First-principles data

PtSiSb (Pbca)
functional: r²SCAN+rVV10
formation energy per atom: -0.52 eV atom⁻¹